Simulation summary

Ca7Ge2NbN9 in No. 11 by r²SCAN -> electrons per atom (filled shells, N 2p) 4.5, band centre from the valence band top (filled shells, N 2p) -1.68 eV